Q: What does transition-state theory on rev-vdW-DF2//r2SCAN+rVV10 (no better than guessing on published processes) give for the initial uptake of tricarbonyl(trimethylenemethane)ruthenium after the inhibitor benzotriazole (100 Pa; a layer with a one-molecule gap in each cell wherever it stays) on bare Ru(0001) versus methylated amorphous SiO₂ (a model of SiOCH), with 2.8 Si-CH₃ and 1.4 OH per nm² (precursor partial pressure 10 Pa) (remark: this method missed its lab check on sticking probabilities; first steps on ideal surfaces, not a film's selectivity; one patch of a glass that a learned potential made; the slab may have a lower form; this approach missed its lab check on selectivity; uptake on Ru(0001) may be too high; uptake on SiOCH may be too low)?
A: The base-10 logarithm of the uptake rate on Ru(0001) relative to SiOCH at 150 °C is 11.3.